Computed values

At the r2SCAN meta-GGA level, MgIrLi2 (P4/mmm) (remark: doubtful) shows a density of states within about 0.2 eV of the Fermi level of 0.432 states/eV per atom and a mean Fermi velocity of 5.872 10⁵ m/s.
According to DFT (PBEsol), Ti6Sn2As (P-62m, #189) has a density of states within about 0.2 eV of the Fermi level of 0.703 states/eV per atom, a shear modulus (Hill average) of 48.66 GPa, a Young's modulus (Hill average) of 129.5 GPa, an elastic constant C11 of 198.3 GPa, an elastic constant C12 of 88.56 GPa and an elastic constant C13 of 112.5 GPa.
According to r2SCAN+SOC, Sc2W (I4/mmm) (on the lattice of U2W) has a density of states within about 0.2 eV of the Fermi level of 1.228 states/eV per atom and a mean Fermi velocity of 2.375 10⁵ m/s.
According to r2SCAN meta-GGA, W5Rh (P4/mmm) has a density of states within about 0.2 eV of the Fermi level of 0.978 states/eV per atom, a Young's modulus (Hill average) of 275.6 GPa, an elastic constant C33 of 388.4 GPa and an elastic constant C44 of 124.4 GPa.